Within r2SCAN on r2SCAN+rVV10 geometries, intact adsorbed NMe3 on TiN(111), with a full layer of O in the places of the next N, and H on one O in three (coverage 1.08 per nm²) (remark: an idealized termination) is found to have a Φ (with adsorbate) of 2.08 eV. Within r2SCAN on r2SCAN+rVV10 geometries, reacted InMe3 (split into CH3In (on Ir) and 2 × CH3 (on Ir)) on clean (111) surface of iridium (coverage 0.98 per nm²) (remark: other products may be lower) is found to have a Φ (with adsorbate) of 4.61 eV.